Calculated properties

Compound  Space group  Functional  Result
ZnRh4Y3  R-3m  DFT (r2SCAN)  NN Y–Rh separation 2.70 Å; NN Rh–Zn separation 2.79 Å
GaRbTe  Cmcm  r²SCAN+rVV10  Ga–Ga nearest-neighbor distance 2.64 Å; NN Ga–Te separation 2.82 Å; NN Rb–Te separation 3.52 Å
Au6Cu2Mg  C2/m  DFT (r2SCAN)  NN Mg–Au separation 2.68 Å; NN Cu–Au separation 2.76 Å
Sc2GaGe2  P4/mbm  DFT (r2SCAN)  Ge–Ge nearest-neighbor distance 2.47 Å; NN Ga–Ge separation 2.68 Å; NN Sc–Ge separation 2.73 Å
CuNi2Hf2  P4/mbm  DFT (r2SCAN)  Ni–Ni nearest-neighbor distance 2.44 Å; NN Hf–Ni separation 2.52 Å; NN Ni–Cu separation 2.70 Å
Rh8MgCa3  R3m  DFT (r2SCAN)  Rh–Rh nearest-neighbor distance 2.60 Å; NN Ca–Rh separation 3.02 Å; NN Mg–Rh separation 3.03 Å
Y8PTe4Se3  R-3m  r²SCAN+rVV10  NN Y–P separation 2.74 Å; NN Y–Se separation 2.84 Å; NN Y–Te separation 3.09 Å
Pt2Hf2Ca  I4/mmm  DFT (r2SCAN)  Pt–Pt nearest-neighbor distance 2.63 Å; NN Hf–Pt separation 2.67 Å; NN Ca–Pt separation 3.50 Å
Sr2SeO4F2  C2/c  DFT (r2SCAN)  NN Se–O separation 1.64 Å; NN Sr–F separation 2.46 Å
Na3Ce2AcTe6  C2/m  r²SCAN+rVV10  NN Ce–Te separation 3.20 Å; NN Na–Te separation 3.21 Å; NN Ac–Te separation 3.30 Å
AlNiAs  F-43m  DFT (r2SCAN)  NN Ni–Al separation 2.43 Å; NN Ni–As separation 2.43 Å
NpCr2Rb3Se6  C2/m  r²SCAN+rVV10  NN Cr–Se separation 2.62 Å; NN Np–Se separation 2.88 Å; NN Rb–Se separation 3.26 Å
NiFe2Ti3P6O24  P1  r²SCAN+U  NN P–O separation 1.48 Å; NN Ti–O separation 1.86 Å; NN Ni–O separation 1.97 Å; NN Fe–O separation 2.10 Å
C9H13NO4  P2_1  r²SCAN+rVV10  NN H–O separation 0.98 Å; NN C–H separation 1.08 Å; NN C–N separation 1.27 Å; NN C–O separation 1.35 Å
Zn2PaPuO8  Cmmm  DFT (r2SCAN)  NN Pu–O separation 1.82 Å; NN Zn–O separation 1.93 Å; NN Pa–O separation 2.04 Å
Ga2Co15Pr2  R-3m  DFT (r2SCAN)  Co–Co nearest-neighbor distance 2.38 Å; NN Co–Ga separation 2.55 Å; NN Pr–Co separation 2.94 Å